First-principles data

## CaMg3Ag2 (P63/mmc)
r2SCAN results
ρλ along the worst axis: 15.1 ×10⁻¹⁶ Ω m²

## Ag5Cl7 (P-1)
HSE06 results
calculated band gap E_g: 0.00 eV